DFT results

YAl3N4 [Cm], Ag dopant on an Y site (Ag_Y), ordered phase of the alloy; HSE06 (remark: a further charge may be stable); highest stable charge 2 e; lowest stable charge -2 e
ordered In0.5Al0.5P [P-4m2], As dopant on an Al site (As_Al); r2SCAN; unpaired electrons (charge +2) 0.0; unpaired electrons (charge +1) 1; unpaired electrons (charge 0) 0.0; unpaired electrons (charge -1) 1; local moment on the As atom (charge +1, in its PAW sphere) 0.08 μB; local moment on the As atom (charge -1, in its PAW sphere) 0.16 μB
additional F atom in a-W2C, in one cell, at the most stable site, with nearby atoms W 2.01, W 2.16, C 2.45 Å away; r2SCAN (remark: a most stable site has a host atom moved to another place, and a lower one may have been missed; a learned potential made the glass); vibrational frequency of F in the fixed host (lowest of three modes) 292 cm⁻¹; vibrational frequency of F in the fixed host (middle of three modes) 324 cm⁻¹; vibrational frequency of F in the fixed host (highest of three modes) 511 cm⁻¹
clean (110)-oriented In0.5Ga0.5As surface, C atom (bonded to 3 H and N; one of 2 alike) of intact adsorbed SiMe3(NMe2), at a coverage of 0.69/nm²; r²SCAN+rVV10 (remark: the alloy is an ordered stand-in); shortest bond length C-H 1.09 Å; longest bond length C-H 1.10 Å; bond length C-N 1.48 Å; height above the adsorbate-free surface's top heavy atom 1.6 Å
NH2/NH-terminated β-Si3N4(0001) (6.0 NH2/nm², 6.0 NH/nm²), etch step (*N)2(*NH)Zr(NH2) + HF(g) + H2O(g) → (*N)2(*NH)ZrF + H2O(g) + NH3(g) (HF replacing NH2, with H2O as the proton's relay; Zr in place of the reacting Si atom; the site also has a dative bond to *NH), 1.50 nm² surface cell; RPBE//r²SCAN+rVV10 (remark: r2SCAN+rVV10 missed its lab check on barriers; a barrierless path may exist; a higher saddle may lie on the way; the saddle covers only a later part of the step; the saddle covers only part of the step; the saddle may be that of another motion); reverse barrier (from the adsorbed products) 0.31 eV
Cl_Cu at the Al-terminated θ-CuAl2(001)/N-terminated WC-type TaN(0001) coincidence interface, one solute per 1.08 nm² of interface, lattice-matched at 3:15 surface cells with a 15° twist, mismatch strain of 0.1% and -3.7% taken up by TaN; r2SCAN (remark: not checked against measurements; an idealized interface, with no sites tried inside the TaN; the fracture surfaces are metastable; may depend strongly on the coverage; the conductor would break within itself first); free-surface segregation energy from its most stable form, off the lattice sites beside an empty Cu site, in bulk CuAl2 (negative if bound) (solute on the CuAl2 fracture surface) -4.50 eV
α-Al2O3(1-102) after hydroxylation, with 4.1 OH/nm² in terminal and 4.1 OH/nm² in bridging positions, surface Al atom (bonded to 6 O; 1.6 Å below the adsorbate-free surface's top heavy atom) beside reacted HF (split into F (on Al) and H (on O)), at a coverage of 0.82/nm²; r²SCAN ΔSCF on r²SCAN+rVV10 geometries (remark: its lab check passed, but had no case like this; its calibration, in a metal, may not carry over; other products may be lower); core-level Al 2p3/2 binding energy (from the vacuum level of the adsorbate-free surface, calibrated to one measured line) 79.21 eV
AlP [F-43m], in shear on (111) along [1-10], other stresses relaxed; RPBE; true shear stress (at 1.4% shear strain) 0.54 GPa; true shear stress (at 3.5% shear strain) 1.34 GPa; true shear stress (at 7% shear strain) 2.63 GPa; true shear stress (at 10.5% shear strain) 3.82 GPa; true shear stress (at 14% shear strain) 4.89 GPa; true shear stress (at 17.5% shear strain) 5.80 GPa
formation of 2 O* from surface-bound O2 on the (211) facet of Rh with an adlayer of 1.7 acetylacetonate ligands per nm², 1.78 nm² cell, acac: acetylacetonate; harmonic transition-state theory on rev-vdW-DF2 (remark: this method missed its lab check on clean surfaces' barriers; an adsorbed state may be short-lived); log10 of the forward rate constant in s⁻¹ (200 °C) 11.3; log10 of the forward rate constant in s⁻¹ (300 °C) 11.6; log10 of the forward rate constant in s⁻¹ (400 °C) 11.8
oxidation of the Si-H bond in the SiGe cluster model SiH(GeH3)(OH)-H by aqueous peracetic acid, 3 additional explicit water molecules, 1 M etchant, stepwise oxidation; LC-ωPBE-D3(BJ)/SMD//B3LYP-D4 (remark: this method missed its lab check; the change with temperature is unreliable); log10 of the Eyring rate per bond in s⁻¹ (80 °C, 1 mol/L of etchant) -7.0
bond-breaking step Ir(CH2CHCH2)3* → Ir(CH2CHCH2)2(CH2CCH2)* + hydrogen adatom on iridium (111) with a preadsorbed CH2CHCH2 density of 1.9 nm⁻², surface cell area 1.61 nm²; RPBE//rev-vdW-DF2 (remark: any barrier to entering the layer is left out); energy of the transition state relative to the gas-phase reactant 1.78 eV
amorphous indium gallium zinc oxide with an atomic ratio of In:Ga:Zn = 1:3:6, O atom (bonded to 1 In, 1 Ga and 2 Zn; 3.95 Å from the defect) at interstitial H (charge +1; as a hydroxyl; nearest metals Zn at 2.4 Å, Zn at 2.4 Å, Zn at 2.6 Å, Ga at 2.8 Å and Zn at 2.8 Å); LAK on r²SCAN geometries (remark: such values missed their lab check; a learned potential made the glass; includes a lasting rearrangement of the glass); quadrupole coupling C_Q of ¹⁷O -4.18 MHz